Simulation summary

tetragonal Sr<sub>4</sub>PtAg in P4/mmm, Cd atom occupying an Ag lattice site, 1 in 4
functional: DFT (PBEsol)
DOS within ~0.4 eV of E<sub>F</sub>: 0.708 states/eV per atom

orthorhombic Ti<sub>3</sub>SiC in Cmcm
functional: r2SCAN meta-GGA
DOS within ~0.4 eV of E<sub>F</sub>: 0.550 states/eV per atom

cubic Ca<sub>6</sub>Ag<sub>16</sub>N in Im-3m, Cd atom occupying a Ca lattice site, 1 in 12
functional: r2SCAN meta-GGA
DOS within ~0.4 eV of E<sub>F</sub>: 0.339 states/eV per atom

FeCo2PdB4 in P-1
functional: HISS
DOS within ~0.4 eV of E<sub>F</sub>: 0.140 states/eV per atom

tetragonal Ca<sub>3</sub>Mg<sub>2</sub>Ag in P4/mmm
functional: vdW-DF-cx
DOS within ~0.4 eV of E<sub>F</sub>: 0.749 states/eV per atom

α-niobium subcarbide in Pnma, Ti atom occupying a Nb lattice site (site 2 of 2), 1 in 16
functional: DFT (PBEsol)
DOS within ~0.4 eV of E<sub>F</sub>: 0.555 states/eV per atom

hexagonal Hf<sub>6</sub>RuAl<sub>2</sub> in P-62m, neutral Al vacancy, 27-atom cell
functional: HSE06 hybrid DFT
DOS within ~0.4 eV of E<sub>F</sub>: 0.742 states/eV per atom

WC-type ruthenium monoboride, Ni atom occupying a Ru lattice site, 1 in 18
functional: HSEsol
DOS within ~0.4 eV of E<sub>F</sub>: 0.227 states/eV per atom

hexagonal ErCuSi in P6<sub>3</sub>/mmc, Lu atom occupying an Er lattice site, 1 in 8
functional: DFT (PBEsol)
remark: doubtful
DOS within ~0.4 eV of E<sub>F</sub>: 1.623 states/eV per atom

IrB in P63/mmc, O substituting for B, 1 in 16
functional: r2SCAN meta-GGA
DOS within ~0.4 eV of E<sub>F</sub>: 0.239 states/eV per atom

rhombohedral Pd<sub>3</sub>AuP<sub>8</sub> in R-3, neutral O at an interstitial site, 24-atom cell
functional: vdW-DF-C09
DOS within ~0.4 eV of E<sub>F</sub>: 0.319 states/eV per atom

rhombohedral Ti<sub>3</sub>Ni<sub>4</sub> in R-3
functional: MS-PBEl
DOS within ~0.4 eV of E<sub>F</sub>: 0.787 states/eV per atom

rhombohedral Ti<sub>4</sub>NbCN<sub>4</sub> in R-3m, P atom occupying a N lattice site (next to 6 Ti), 25% P
functional: optB88-vdW
DOS within ~0.4 eV of E<sub>F</sub>: 0.460 states/eV per atom

tetragonal Pt<sub>3</sub>Al in P4/mbm, Mn atom occupying an Al lattice site, 1 in 8
functional: r2SCAN meta-GGA
DOS within ~0.4 eV of E<sub>F</sub>: 0.557 states/eV per atom
spin polarisation near the Fermi level: 3.62 %
total magnetization of the cell: 5.021 Bohr magnetons
maximum local spin moment: 4.170 Bohr magnetons

Hf<sub>2</sub>TiTe<sub>6</sub>, sheet
functional: r2SCAN meta-GGA
remark: doubtful
DOS within ~0.4 eV of E<sub>F</sub>: 0.282 states/eV per atom

orthorhombic Sc<sub>3</sub>CuZn<sub>2</sub>CdSi<sub>2</sub> in Amm2
functional: r2SCAN meta-GGA
DOS within ~0.4 eV of E<sub>F</sub>: 0.306 states/eV per atom
mixing energy relative to Sc<sub>3</sub>CuZn<sub>3</sub>Si<sub>2</sub> and Sc<sub>3</sub>CuCd<sub>3</sub>Si<sub>2</sub> in the P-62m structure: 5.468 meV/atom